Simulation summary

According to r2SCAN, ZnCoGaO4 (Imma) has a total magnetic moment per atom of 0.00 Bohr magnetons per atom.

At the LDA level, TaNb3Co8 (R3m) (+1.6% uniaxial strain along [0001]) shows a total magnetic moment per atom of 0.00 Bohr magnetons per atom.

According to PBE+rVV10L, β-MnNi (remark: not the ground state) has a total magnetic moment per atom of 0.00 Bohr magnetons per atom.

At the PBEsol level, Co₃Pt₂ (No. 12) shows a total magnetic moment per atom of 1.19 Bohr magnetons per atom.